compound	symmetry	system	functional	remark	result
rhombohedral TiCo3 (0001) surface	R-3m	d_slab = 6.1 Å	DFT-PBEsol	-	net magnetic moment 0.75 μB per atom
tetragonal Tl2MnSnTe4	I-42m	-	HISS	not the ground state	theoretical band gap 1.13 eV
ScBi3S6	P21/m	(001) surface, 11.0 Å film	DFT-HSE06	-	electron affinity 3.49 eV
tetragonal BaMnP (100) surface	P4/nmm	d_slab = 7.5 Å	DFT-PBEsol	-	density of states within about 0.2 eV of the Fermi level 0.854 states/eV per atom; spin polarisation near the Fermi level -18.62 %; largest spin moment on one atom 2.227 μB
brownmillerite Sr2In2O5	Ima2	Mn substituting for In (6-fold site), 1 in 8	r2SCAN+rVV10	-	net spin moment of the cell 4 μB; largest spin moment on one atom 3.398 μB
tetragonal Na4NpO5	I4/m	-	DFT-r2SCAN	-	largest spin moment on one atom 1.257 μB
monoclinic CsMoO3	P21/m	-	DFT-PBEsol	-	volume 24.2 Å³ per atom
trigonal FeCo3Pd2 (10-10) surface	P-3m1	d_slab = 9.0 Å	DFT-HSE06	-	work function 4.51 eV